Computed values

Q: What does HSEsol give for the (010) surface of Sr2HgAsSb (Cmc2_1) (16.7 Å thin film)?
A: The VBM depth below vacuum is 2.88 eV.